With HSE, we obtain for substitutional rhenium on the gallium site in CuAu-ordered Ga0.5Al0.5As (space group P-4m2) (alloy with an ordered atomic arrangement) a Re–As nearest-neighbour bond length for charge +2 of 2.40 Å, an off-centre displacement of the Re atom at charge +2 of 0.04 Å, a Re–As nearest-neighbour bond length for charge +1 of 2.40 Å, an off-centre displacement of the Re atom at charge +1 of 0.02 Å, a Re–As nearest-neighbour bond length for charge 0 of 2.40 Å and an off-centre displacement of the Re atom at charge 0 of 0.01 Å.